First-principles data

| formula | space group | case | functional | remark | result |
|---|---|---|---|---|---|
| Hf2Se3Te | P3m1 | -2.25% strain along the [1-100] axis, no transverse cell relaxation | LDA | - | density of states within about 0.2 eV of the Fermi level 0.195 states/eV per atom |
| CH4 | C2/c | at 2 GPa | HSE06+D3 | without LO-TO splitting | highest zone-center phonon frequency 3204 cm-1 |
| Li5NBr2 | Immm | shear strain of +3.38% between the [010] and [100] directions | r2SCAN | - | energy relative to the unstrained cell 1.504 meV/atom; shear stress 0.830 GPa |
| BiAuS2 | R-3m | -1.5% equibiaxial strain in (0001) | PET-OMat-S (machine-learned potential) | - | lowest optical phonon at the zone centre (negative if imaginary) 40.76 cm⁻¹ |